## tetragonal RhTi
r2SCAN+rVV10 results
theoretical density: 8.58 g/cm^3
decomposition energy ΔEd (compound minus competing phases): 21 meV atom⁻¹
atomisation energy per atom: 6.15 eV atom⁻¹
DOS(EF): 1.21 per eV per atom
lab value: RhTi (phase not stated): density = 8.31 g/cm³

## oxygen-bridged dimer H-Si(NH)-O-Si-OH strained by +0.5%
GGA-PBE results
ΔE(strain + steric): 0.77 eV per dimer
ionisation potential: 4.16 eV

## cubic AlPtTa (space group No. 216)
r²SCAN results
computed Eg (direct): 0.82 eV

## fluorite-type NbH2
GGA-PBE results
magnetic moment: 0.00 μB/atom

## Au/Pd(111) with an interlayer of Ir and +1.1% strain on the slab
Our DFT code (PBE) results
d-band center εd: -3.73 eV
lowest energy of exchange with the subsurface layer: 0.44 eV
overpotential for the oxygen reduction reaction: 0.716 V
dissolution potential U_diss: 1.61 V

## ZnTe, doped with 10^17.4 cm⁻³ As, grown at 920 °C with anion share 0.38
VASP (PBEsol with hybrid band edges) results
remark: in holes, at the solubility limit
common logarithm of the doping limit per cubic centimetre: 19.26

## tetragonal Sn2CuIrTi2 (space group No. 122)
r²SCAN results
theoretical density: 8.66 g/cm^3
decomposition energy ΔEd (compound minus competing phases): -51 meV atom⁻¹
atomisation energy per atom: 5.02 eV atom⁻¹

## tetragonal Rh5Sc2B2Te (space group No. 127)
r²SCAN results
weighted surface energy of the Wulff shape: 1.08 J m⁻²
Wulff area ratio A_{hkl}/A_total for the dominant form: 59 %
particle flatness (Wulff model): 1
elongation of the equilibrium crystal habit: 1.28
Wadell sphericity of the Wulff polyhedron: 0.88
nanoparticle formation energy (size 5 nm): -0.656 eV atom⁻¹